Simulation summary

| compound | space group | functional | net spin moment [μB per atom] |
|---|---|---|---|
| FeAlF6 | P-31c | r²SCAN+U | 0.00 |